r²SCAN run on SnSiGe2O8 (space group Pmmm) (remark: doubtful: it includes the strain energy of another functional's geometry) finished: ΔE_mix vs. Pmmm SnSi3O8 and Pmmm SnGe3O8 = 36.53 meV/atom
r²SCAN run on SnSi2GeO8 (space group Pmmm) (remark: doubtful: it includes the strain energy of another functional's geometry) finished: ΔE_mix vs. Pmmm SnSi3O8 and Pmmm SnGe3O8 = 40.47 meV/atom